Simulation summary

We ran transition-state theory on optB88-vdW//r2SCAN+rVV10 on bis(2,4-dimethylpentadienyl)ruthenium adsorbed on a full inhibitor layer of acetic acid (bound by AcOH + OH* → C2H3O2* + H2O; 0.7 per nm²) on methylated a-SiO2 representing SiOCH, with surface densities of 2.8 nm⁻² for Si-CH3 and 1.4 nm⁻² for OH (1.45 nm² of surface per supercell) (remark: not checked against measurements; one patch of a glass that a learned potential made; the slab may have a lower form; with estimated vibrations) and found that its log10 of the rate constant for non-dissociative desorption in s⁻¹ at 150 °C is 10.3, its log10 of the rate constant for non-dissociative desorption in s⁻¹ at 250 °C is 12.0 and its log10 of the rate constant for non-dissociative desorption in s⁻¹ at 350 °C is 13.1.